First-principles data

NbF in P1
functional: r2SCAN
E_form: -2.0 eV per atom